Simulation summary

Formula	Symmetry	Case	Method	Shortest helium-molybdenum distance [Å]	Shortest helium-silicon distance [Å]	off-center displacement of He from the vacancy at the nearest ideal Mo site [Å]
cubic Mo₃Si (molybdenum silicide)	Pm-3n, #223	V_Mo–He complex, He coordination: 2 Mo + 4 Si	r²SCAN	2.29	2.70	0.00